DFT results

* GaTaF5 (Immm, no. 71): PBE+D3(BJ) density of states within about 0.2 eV of the Fermi level 0.672 states/eV per atom